Simulation summary

| crystal | system | functional | remark | result |
|---|---|---|---|---|
| isolated neutral Fe–Re atom pair | lowest electronic state found, classical scattering by the repulsive part of the potential, by centre-of-mass energy | scalar-relativistic PBE0 | not checked against measurements | momentum-transfer cross section (at 100 eV) 3.87 Å²; momentum-transfer cross section (at 300 eV) 2.60 Å²; momentum-transfer cross section (at 1000 eV) 1.54 Å²; momentum-transfer cross section (at 3000 eV) 0.861 Å² |
| isolated neutral H–Ca atom pair | lowest electronic state found, classical scattering by the repulsive part of the potential, by centre-of-mass energy | scalar-relativistic ωB97M-V | not checked against measurements | momentum-transfer cross section (at 100 eV) 0.833 Å²; momentum-transfer cross section (at 300 eV) 0.352 Å²; momentum-transfer cross section (at 1000 eV) 0.102 Å²; momentum-transfer cross section (at 3000 eV) 0.0267 Å² |
| isolated neutral Pd–Tl atom pair | lowest electronic state found, classical scattering by the repulsive part of the potential, by centre-of-mass energy | scalar-relativistic LDA | not checked against measurements | momentum-transfer cross section (at 100 eV) 5.65 Å²; momentum-transfer cross section (at 300 eV) 3.71 Å²; momentum-transfer cross section (at 1000 eV) 2.14 Å²; momentum-transfer cross section (at 3000 eV) 1.21 Å² |
| isolated neutral Tc–Pb atom pair | lowest electronic state found, classical scattering by the repulsive part of the potential, by centre-of-mass energy | scalar-relativistic Hartree-Fock | not checked against measurements | momentum-transfer cross section (at 100 eV) 5.92 Å²; momentum-transfer cross section (at 300 eV) 3.72 Å²; momentum-transfer cross section (at 1000 eV) 2.11 Å²; momentum-transfer cross section (at 3000 eV) 1.18 Å² |
| isolated neutral I–Hg atom pair | lowest electronic state found, classical scattering by the repulsive part of the potential, by centre-of-mass energy | scalar-relativistic CCSD(T) | not checked against measurements | momentum-transfer cross section (at 100 eV) 6.00 Å²; momentum-transfer cross section (at 300 eV) 3.98 Å²; momentum-transfer cross section (at 1000 eV) 2.32 Å²; momentum-transfer cross section (at 3000 eV) 1.29 Å² |
| isolated neutral Al–Ca atom pair | lowest electronic state found, classical scattering by the repulsive part of the potential, by centre-of-mass energy | scalar-relativistic Hartree-Fock | not checked against measurements | momentum-transfer cross section (at 100 eV) 3.43 Å²; momentum-transfer cross section (at 300 eV) 1.77 Å²; momentum-transfer cross section (at 1000 eV) 0.761 Å²; momentum-transfer cross section (at 3000 eV) 0.326 Å² |
| an isolated pair of neutral Cu and Pb atoms | lowest electronic state found, classical scattering by the repulsive part of the potential, by centre-of-mass energy | scalar-relativistic CCSD(T) | not checked against measurements | momentum-transfer cross section (at 100 eV) 4.72 Å²; momentum-transfer cross section (at 300 eV) 3.08 Å² |
| isolated neutral Tc–Hg atom pair | lowest electronic state found, classical scattering by the repulsive part of the potential, by centre-of-mass energy | scalar-relativistic CCSD(T) | not checked against measurements | momentum-transfer cross section (at 100 eV) 5.51 Å² |
| an isolated pair of neutral He and Cu atoms | lowest electronic state found, classical scattering by the repulsive part of the potential, by centre-of-mass energy | scalar-relativistic ωB97M-V | not checked against measurements | momentum-transfer cross section (at 100 eV) 1.16 Å²; momentum-transfer cross section (at 300 eV) 0.559 Å²; momentum-transfer cross section (at 1000 eV) 0.225 Å²; momentum-transfer cross section (at 3000 eV) 0.0811 Å² |
| isolated neutral Ge–Sb atom pair | lowest electronic state found, classical scattering by the repulsive part of the potential, by centre-of-mass energy | scalar-relativistic CCSD(T) | not checked against measurements | momentum-transfer cross section (at 100 eV) 4.60 Å²; momentum-transfer cross section (at 300 eV) 2.95 Å² |
| isolated neutral Sr–Tl atom pair | lowest electronic state found, classical scattering by the repulsive part of the potential, by centre-of-mass energy | scalar-relativistic r2SCAN | not checked against measurements | momentum-transfer cross section (at 100 eV) 5.64 Å²; momentum-transfer cross section (at 300 eV) 3.54 Å²; momentum-transfer cross section (at 1000 eV) 2.02 Å²; momentum-transfer cross section (at 3000 eV) 1.11 Å² |
| isolated neutral As–Os atom pair | lowest electronic state found, classical scattering by the repulsive part of the potential, by centre-of-mass energy | scalar-relativistic LDA | not checked against measurements | momentum-transfer cross section (at 100 eV) 4.60 Å²; momentum-transfer cross section (at 300 eV) 3.02 Å²; momentum-transfer cross section (at 1000 eV) 1.72 Å²; momentum-transfer cross section (at 3000 eV) 0.965 Å² |
| isolated neutral O–Ge atom pair | lowest electronic state found, classical scattering by the repulsive part of the potential, by centre-of-mass energy | scalar-relativistic ωB97M-V | not checked against measurements | momentum-transfer cross section (at 100 eV) 2.41 Å²; momentum-transfer cross section (at 300 eV) 1.40 Å²; momentum-transfer cross section (at 1000 eV) 0.658 Å²; momentum-transfer cross section (at 3000 eV) 0.296 Å² |
| isolated neutral Sc–In atom pair | lowest electronic state found, classical scattering by the repulsive part of the potential, by centre-of-mass energy | scalar-relativistic r2SCAN | not checked against measurements | momentum-transfer cross section (at 100 eV) 4.50 Å²; momentum-transfer cross section (at 300 eV) 2.67 Å²; momentum-transfer cross section (at 1000 eV) 1.41 Å²; momentum-transfer cross section (at 3000 eV) 0.713 Å² |
| isolated neutral Ar–Mn atom pair | lowest electronic state found, classical scattering by the repulsive part of the potential, by centre-of-mass energy | scalar-relativistic CCSD(T) | not checked against measurements | momentum-transfer cross section (at 100 eV) 3.25 Å²; momentum-transfer cross section (at 300 eV) 1.85 Å²; momentum-transfer cross section (at 1000 eV) 0.947 Å²; momentum-transfer cross section (at 3000 eV) 0.442 Å² |
| isolated neutral C–Nb atom pair | lowest electronic state found, classical scattering by the repulsive part of the potential, by centre-of-mass energy | scalar-relativistic r2SCAN | not checked against measurements | momentum-transfer cross section (at 100 eV) 2.42 Å²; momentum-transfer cross section (at 300 eV) 1.44 Å²; momentum-transfer cross section (at 1000 eV) 0.673 Å²; momentum-transfer cross section (at 3000 eV) 0.293 Å² |
| isolated neutral N–Mg atom pair | lowest electronic state found, classical scattering by the repulsive part of the potential, by centre-of-mass energy | scalar-relativistic r2SCAN | not checked against measurements | momentum-transfer cross section (at 100 eV) 1.75 Å²; momentum-transfer cross section (at 300 eV) 0.878 Å²; momentum-transfer cross section (at 1000 eV) 0.373 Å²; momentum-transfer cross section (at 3000 eV) 0.135 Å² |
| isolated neutral Sn–Au atom pair | lowest electronic state found, classical scattering by the repulsive part of the potential, by centre-of-mass energy | scalar-relativistic LDA | not checked against measurements | momentum-transfer cross section (at 100 eV) 5.70 Å²; momentum-transfer cross section (at 300 eV) 3.79 Å²; momentum-transfer cross section (at 1000 eV) 2.19 Å²; momentum-transfer cross section (at 3000 eV) 1.23 Å² |
| isolated neutral C–O atom pair | lowest electronic state found, classical scattering by the repulsive part of the potential, by centre-of-mass energy | scalar-relativistic LDA | not checked against measurements | momentum-transfer cross section (at 100 eV) 1.09 Å²; momentum-transfer cross section (at 300 eV) 0.617 Å²; momentum-transfer cross section (at 1000 eV) 0.228 Å²; momentum-transfer cross section (at 3000 eV) 0.0755 Å² |
| isolated neutral Nb–Tc atom pair | lowest electronic state found, classical scattering by the repulsive part of the potential, by centre-of-mass energy | scalar-relativistic CCSD(T) | not checked against measurements; less sure, as one determinant describes the pair poorly | momentum-transfer cross section (at 100 eV) 4.33 Å²; momentum-transfer cross section (at 300 eV) 2.96 Å²; momentum-transfer cross section (at 1000 eV) 1.74 Å²; momentum-transfer cross section (at 3000 eV) 0.917 Å² |
| isolated neutral Ne–Cs atom pair | lowest electronic state found, classical scattering by the repulsive part of the potential, by centre-of-mass energy | scalar-relativistic r2SCAN | not checked against measurements; the basis may hold a barely bound electron too tightly | momentum-transfer cross section (at 3000 eV) 0.497 Å² |
| isolated neutral P–Sb atom pair | lowest electronic state found, classical scattering by the repulsive part of the potential, by centre-of-mass energy | scalar-relativistic CCSD(T) | not checked against measurements | momentum-transfer cross section (at 100 eV) 4.17 Å²; momentum-transfer cross section (at 300 eV) 2.48 Å²; momentum-transfer cross section (at 1000 eV) 1.29 Å² |
| isolated neutral N–Co atom pair | lowest electronic state found, classical scattering by the repulsive part of the potential, by centre-of-mass energy | scalar-relativistic r2SCAN | not checked against measurements | momentum-transfer cross section (at 100 eV) 1.83 Å²; momentum-transfer cross section (at 300 eV) 1.10 Å²; momentum-transfer cross section (at 1000 eV) 0.549 Å²; momentum-transfer cross section (at 3000 eV) 0.231 Å² |
| isolated neutral Mo–Rh atom pair | lowest electronic state found, classical scattering by the repulsive part of the potential, by centre-of-mass energy | scalar-relativistic MP2 | not checked against measurements; less sure, as one determinant describes the pair poorly; far from CCSD(T), as second order isn't enough | momentum-transfer cross section (at 100 eV) 4.43 Å²; momentum-transfer cross section (at 300 eV) 3.00 Å²; momentum-transfer cross section (at 1000 eV) 1.78 Å²; momentum-transfer cross section (at 3000 eV) 0.957 Å² |
| isolated neutral S–As atom pair | lowest electronic state found, classical scattering by the repulsive part of the potential, by centre-of-mass energy | scalar-relativistic r2SCAN | not checked against measurements | momentum-transfer cross section (at 100 eV) 3.53 Å²; momentum-transfer cross section (at 300 eV) 2.04 Å²; momentum-transfer cross section (at 1000 eV) 1.03 Å²; momentum-transfer cross section (at 3000 eV) 0.487 Å² |
| isolated neutral Zn–Bi atom pair | lowest electronic state found, classical scattering by the repulsive part of the potential, by centre-of-mass energy | scalar-relativistic PBE0 | not checked against measurements | momentum-transfer cross section (at 100 eV) 4.82 Å²; momentum-transfer cross section (at 300 eV) 3.14 Å²; momentum-transfer cross section (at 1000 eV) 1.78 Å²; momentum-transfer cross section (at 3000 eV) 0.983 Å² |
| isolated neutral Mn–Zn atom pair | lowest electronic state found, classical scattering by the repulsive part of the potential, by centre-of-mass energy | scalar-relativistic ωB97M-V | not checked against measurements | momentum-transfer cross section (at 100 eV) 3.51 Å²; momentum-transfer cross section (at 300 eV) 2.09 Å²; momentum-transfer cross section (at 1000 eV) 1.08 Å²; momentum-transfer cross section (at 3000 eV) 0.569 Å² |
| isolated neutral Se–Au atom pair | lowest electronic state found, classical scattering by the repulsive part of the potential, by centre-of-mass energy | scalar-relativistic r2SCAN | not checked against measurements | momentum-transfer cross section (at 100 eV) 4.83 Å²; momentum-transfer cross section (at 300 eV) 3.20 Å²; momentum-transfer cross section (at 1000 eV) 1.83 Å²; momentum-transfer cross section (at 3000 eV) 1.01 Å² |
| isolated neutral Ge–Cd atom pair | lowest electronic state found, classical scattering by the repulsive part of the potential, by centre-of-mass energy | scalar-relativistic LDA | not checked against measurements | momentum-transfer cross section (at 100 eV) 4.45 Å²; momentum-transfer cross section (at 300 eV) 2.89 Å²; momentum-transfer cross section (at 1000 eV) 1.58 Å²; momentum-transfer cross section (at 3000 eV) 0.833 Å² |
| an isolated pair of neutral Zn and Os atoms | lowest electronic state found, classical scattering by the repulsive part of the potential, by centre-of-mass energy | scalar-relativistic PBE0 | not checked against measurements | momentum-transfer cross section (at 100 eV) 4.41 Å²; momentum-transfer cross section (at 300 eV) 2.83 Å²; momentum-transfer cross section (at 1000 eV) 1.63 Å²; momentum-transfer cross section (at 3000 eV) 0.922 Å² |
| isolated neutral Zr–Os atom pair | lowest electronic state found, classical scattering by the repulsive part of the potential, by centre-of-mass energy | scalar-relativistic CCSD(T) | not checked against measurements; less sure, as one determinant describes the pair poorly | momentum-transfer cross section (at 100 eV) 4.72 Å²; momentum-transfer cross section (at 300 eV) 3.23 Å²; momentum-transfer cross section (at 1000 eV) 1.92 Å² |
| isolated neutral Kr–Hg atom pair | lowest electronic state found, classical scattering by the repulsive part of the potential, by centre-of-mass energy | scalar-relativistic MP2 | not checked against measurements | momentum-transfer cross section (at 100 eV) 5.32 Å²; momentum-transfer cross section (at 300 eV) 3.40 Å²; momentum-transfer cross section (at 1000 eV) 1.94 Å²; momentum-transfer cross section (at 3000 eV) 1.06 Å² |